DFT results

## Ga₂GeO₅ (C2/m, #12), compare: mixture
PBE results
V_atom (PBE): 12.10 Å3/atom
formation energy ΔEf at the Perdew–Burke–Ernzerhof level: -1.725 eV/atom

## Li₄CuBeSi₂ (P6̄m2, #187)
r2SCAN with the coupling to phonons results
Sommerfeld constant γ from r2SCAN: 3.58 mJ/(mol K²)

## indium antimonate (I4₁md, #109)
r2SCAN+rVV10 results
V/N: 12.2 Å3/atom

## Zn3P2F2 (P2)
HSE06 results
calculated energy band gap: 1.60 eV

## Pb₂TiSnO₆ (I4mm, #107)
r2SCAN results
electron effective mass m*: 0.83 m_e

## Ruddlesden-Popper barium orthoplumbate
r2SCAN results
maximum eigenvalue of the hole effective-mass tensor: 2.17 m_e
splitting between the top two valence bands at the VBM: 0.05 eV
closest approach in energy of the next band to the lowest conduction band in the vicinity of the CBM: 2.87 eV
minimum splitting between the top two valence bands near the VBM: 0.00 eV

## lithium aluminum tetrafluoride (C2/c, #15)
HSE06 results
calculated energy band gap: 9.91 eV

## NaPt3O4 (Pm-3n)
r2SCAN results
α²F-weighted log-average phonon energy from r2SCAN: 14.7 meV
twice the first moment of the Eliashberg function α²F(ω) in r2SCAN: 45 meV²